Calculated properties

At the LDA on PBEsol geometries level, randomly placed N atoms on C sites in TiC (space group Fm-3m) (5.8 per 100 lattice sites, or 12% of the C sites) shows a N(E_F) of 0.20 states/(eV atom). According to DFT (r2SCAN), a suspended 0.55 nm diameter [100]-oriented nanowire of TiSi2 (space group No. 63) (6 atoms/cell, cell formula Ti2Si4) (remark: magnetic here, unlike the bulk, perhaps spuriously) has a N(E_F) of 0.268 states/(eV atom).